Simulation summary

1. RbCr5S8 in C2/m: r2SCAN electric field gradient (EFG) V_zz at rubidium nuclei 5.54 ×10²¹ V/m², EFG asymmetry parameter η at the Rb site 0.63, magnitude of e²qQ/h at the Rb site 17.9 MHz, maximum rubidium nuclear quadrupole resonance (NQR) frequency 9.51 MHz
2. Sr6ScAl(BO3)6 in R-3: r2SCAN electric field gradient (EFG) V_zz at boron nuclei 2.70 ×10²¹ V/m², EFG asymmetry parameter η at the B site 0.17, magnitude of e²qQ/h at the B site 2.65 MHz, maximum boron nuclear quadrupole resonance (NQR) frequency 1.33 MHz
3. SrMgCo2Ge2 in P-3m1: r2SCAN electric field gradient (EFG) V_zz at strontium nuclei -3.19 ×10²¹ V/m², EFG asymmetry parameter η at the Sr site 0.20, magnitude of e²qQ/h at the Sr site 23.5 MHz, maximum strontium nuclear quadrupole resonance (NQR) frequency 3.91 MHz, electric field gradient (EFG) V_zz at magnesium nuclei 1.64 ×10²¹ V/m², EFG asymmetry parameter η at the Mg site 0.19
4. potassium lanthanum tetraphosphate in P2_1: r2SCAN electric field gradient (EFG) V_zz at potassium nuclei 2.08 ×10²¹ V/m², EFG asymmetry parameter η at the K site 0.62, magnitude of e²qQ/h at the K site 3.04 MHz, maximum potassium nuclear quadrupole resonance (NQR) frequency 1.61 MHz, electric field gradient (EFG) V_zz at lanthanum nuclei -5.41 ×10²¹ V/m², EFG asymmetry parameter η at the La site 0.87
5. Rb3WCl2F6 in P-3m1: r2SCAN+U electric field gradient (EFG) V_zz at chlorine nuclei 1.42 ×10²¹ V/m², EFG asymmetry parameter η at the Cl site 0.00, magnitude of e²qQ/h at the Cl site 2.81 MHz, maximum chlorine nuclear quadrupole resonance (NQR) frequency 1.41 MHz, electric field gradient (EFG) V_zz at fluorine nuclei 7.83 ×10²¹ V/m², EFG asymmetry parameter η at the F site 0.63
6. ABW-type CsAlSiO4: r2SCAN electric field gradient (EFG) V_zz at cesium nuclei 3.11 ×10²¹ V/m², EFG asymmetry parameter η at the Cs site 0.55, magnitude of e²qQ/h at the Cs site 0.258 MHz, maximum cesium nuclear quadrupole resonance (NQR) frequency 0.053 MHz, electric field gradient (EFG) V_zz at aluminum nuclei 0.22 ×10²¹ V/m², EFG asymmetry parameter η at the Al site 0.41
7. La8RuRh2Pd in P2/m: r2SCAN electric field gradient (EFG) V_zz at ruthenium nuclei -5.03 ×10²¹ V/m², EFG asymmetry parameter η at the Ru site 0.42, magnitude of e²qQ/h at the Ru site 56.0 MHz, maximum ruthenium nuclear quadrupole resonance (NQR) frequency 16.3 MHz, electric field gradient (EFG) V_zz at rhodium nuclei 5.25 ×10²¹ V/m², EFG asymmetry parameter η at the Rh site 0.73
8. SrPdO3 in Pnma: r2SCAN electric field gradient (EFG) V_zz at strontium nuclei -4.54 ×10²¹ V/m², EFG asymmetry parameter η at the Sr site 0.99, magnitude of e²qQ/h at the Sr site 33.5 MHz, maximum strontium nuclear quadrupole resonance (NQR) frequency 5.11 MHz
9. ScAgGa in P6_3/mmc: r2SCAN electric field gradient (EFG) V_zz at scandium nuclei -1.36 ×10²¹ V/m², EFG asymmetry parameter η at the Sc site 0.00, magnitude of e²qQ/h at the Sc site 7.25 MHz, maximum scandium nuclear quadrupole resonance (NQR) frequency 1.55 MHz, electric field gradient (EFG) V_zz at silver nuclei 10.0 ×10²¹ V/m², EFG asymmetry parameter η at the Ag site 0.00
10. Tl9GdTe6 in I4/m: r2SCAN+rVV10 electric field gradient (EFG) V_zz at gadolinium nuclei -6.09 ×10²¹ V/m², EFG asymmetry parameter η at the Gd site 0.00, magnitude of e²qQ/h at the Gd site 187 MHz, maximum gadolinium nuclear quadrupole resonance (NQR) frequency 93.5 MHz
11. PbCdGeO5 in C2/c: r2SCAN electric field gradient (EFG) V_zz at lead nuclei -22.8 ×10²¹ V/m², EFG asymmetry parameter η at the Pb site 0.32, electric field gradient (EFG) V_zz at cadmium nuclei 17.5 ×10²¹ V/m², EFG asymmetry parameter η at the Cd site 0.61, electric field gradient (EFG) V_zz at germanium nuclei -2.99 ×10²¹ V/m², EFG asymmetry parameter η at the Ge site 0.91
12. Ta4ZnC2As in P-6m2: r2SCAN electric field gradient (EFG) V_zz at arsenic nuclei -0.16 ×10²¹ V/m², EFG asymmetry parameter η at the As site 0.00, magnitude of e²qQ/h at the As site 1.18 MHz, maximum arsenic nuclear quadrupole resonance (NQR) frequency 0.592 MHz